First-principles data

Within revPBE, a nanosheet of Tl4HF3 (remark: doubtful: the cell and its end members may not have kept one structure) is found to have a mixing enthalpy ΔH_mix with respect to TlF and TlH in the same 2D structure of 4.645 meV atom⁻¹.